Computed values

Compound  Space group  System  Method  Calculated band gap [eV]
FeAlBi2O6  R3  in the Bi2RuFeO6 lattice  DFT-r2SCAN  1.7